{"formula": "wurtzite GaN", "sg": "P63mc", "case": "Be on Ga's site next to interstitial F, charge 0, C1 symmetry, local vibrational mode: the highest of 5", "xc": "PBEsol at r²SCAN's lattice", "remark": "may lie within the host's longitudinal optical band", "harmonic wavenumber [cm-1]": 743}
{"formula": "a-SiO2 functionalized with OH at 4.1 groups/nm²", "case": "Cl atom (in Cl2Ta; bonded to Ta) of the adsorbed product of the step O-H* + (O)2TaCl3* → (O)3TaCl2* + HCl (earlier: TaCl5 binds at O-H and loses Cl as HCl, then the grafted group loses Cl as HCl to another O-H), θ = 0.69 nm⁻²", "xc": "PBEsol ΔSCF on r²SCAN+rVV10 geometries", "remark": "not checked against measurements; one small patch, and a learned potential made the glass; the surface is metastable, as it has a lower form; the product may have lower forms", "Cl 2p3/2 core-level shift vs. the mean of the 5 Cl atoms bonded to Ta in gas-phase TaCl5 [eV]": -0.25}
{"formula": "RuSi", "sg": "Pm-3m, cubic", "case": "Na interstitial", "xc": "optB86b-vdW on r²SCAN geometries", "remark": "not checked against measurements; it pushes an atom of Si off its site", "solution energy of Na relative to bulk Na [eV]": 7.10}
{"formula": "β-Ga2O3", "sg": "C2/m, monoclinic", "case": "pair made of a Mg-on-Ga substitution and a Mg-on-Ga substitution, charge 0, spin 1, on the Ga site with 4 O at a mean 1.84 Å and the Ga site with 6 O at a mean 2.00 Å, about C1 symmetry, nucleus: O with 3 Ga at 1.86 to 2.00 Å, 2.48 Å from the atom with the most spin", "xc": "r²SCAN on HSE06 geometries", "remark": "in a test radical the isotropic part was over 25% off the all-electron value", "¹⁷O A_iso [MHz]": -21.0, "A_dip(¹⁷O) (A∥ = A_iso + 2A_dip) [MHz]": -15.1}
{"formula": "zinc-blende BN", "case": "N on the B site, C3v-symmetric defect, net charge +1", "xc": "PBEsol at r²SCAN's lattice", "⟨d(N–N)⟩ over 3 N neighbors of the defect N [Å]": 1.460}
{"formula": "galena (PbS)", "sg": "Fm-3m", "case": "interstitial Si", "xc": "r²SCAN+rVV10", "shortest Si–S separation, defect charge +4 [Å]": 2.13, "shortest Si–S separation, defect charge +2 [Å]": 2.14}
{"formula": "free-standing HfO2 slab (parent phase: tetragonal P42/nmc, orientation: (110), cation layers: 6)", "case": "indexing cell 3.6 Å × 3.6 Å × 5.2 Å, NH3 uptake of 1 per 26 Å² per side", "xc": "r²SCAN+rVV10", "remark": "not checked against measurements; it may have no barrier to the lower form; the bare film was held to its symmetry; sensitive to the arrangement of H; only metastable", "change in ionization potential relative to the bare film (from the bulk VBM, averaged over both surfaces) [eV]": -1.56}
{"formula": "GaAs", "case": "pair made of a Si-on-Ga substitution and a Ga monovacancy, q = -2, point group Cs", "xc": "RPBE at r²SCAN's lattice", "average Si–As bond length (4 bonds of the defect Si, 64-site supercell, single k-point) [Å]": 2.399}
{"formula": "rhombohedral YOF", "sg": "R-3m", "case": "Pt on Y's site", "xc": "DD-RSH-CAM", "remark": "spin-orbit coupling matters here, and is left out; less sure for a partly filled d or f shell; a charge may not be stable; the host's gap may be too wide", "(-2/-3) level relative to the valence band maximum [eV]": 5.93, "(-2/-3) level's depth below the conduction band minimum [eV]": 2.60}
{"formula": "clean Ge(001)-2×1", "case": "band of the Ge-H stretch of GeH bonded to three Ge (one mode per cell) at the reacting site after the step PH3(g) → PH2* + H* (at the two atoms of one dimer (bare Ge and bare Ge)), 2.6 nm² cell", "xc": "DFT-PBEsol", "remark": "not checked against measurements; the product may have lower forms; rough, from few k-points", "in-plane IR intensity per cell (x + y) [km/mol]": 46}
{"formula": "gas-phase formation of Sc(C2H5)2Cl and Zn(C2H5)Cl from Sc(C2H5)Cl2 and Zn(C2H5)2 via ligand exchange", "xc": "collision-limit rate theory on ωB97M-V//ωB97X-D3(BJ)", "remark": "not checked against measurements; no saddle was found, and the real rate may be far lower", "log10 of an upper limit on the reaction probability per collision at 100 °C in the high-pressure limit": -8.8, "log10 of an upper limit on the reaction probability per collision at 200 °C in the high-pressure limit": -7.0, "log10 of an upper limit on the reaction probability per collision at 300 °C in the high-pressure limit": -5.8, "log10 of an upper limit on the reaction probability per collision at 400 °C in the high-pressure limit": -5.0}
{"formula": "bare wurtzite ZnO(10-10)", "case": "ordered monolayer of the alcohol C18H38O (R-OH → RO* + H*, R = octadecyl, H* on a surface anion)", "xc": "rev-vdW-DF2", "remark": "this kind of calculation missed its lab check; at one density or more, protons moved, so the layer isn't quite the equation's product", "SAM packing density with the lowest energy per adsorbate (2.98 vs 3.98 vs 4.47) [molecules/nm²]": 4.47}